First-principles data

LiCrSi2O6 [P21/c], (100) surface, ending in half a plane of O over LiCr, O, 2 O, Si, Si, 2 O, O, LiCr, 2 O and O, from the bulk band edges by r2SCAN+U → valence band maximum below the vacuum level 7.21 eV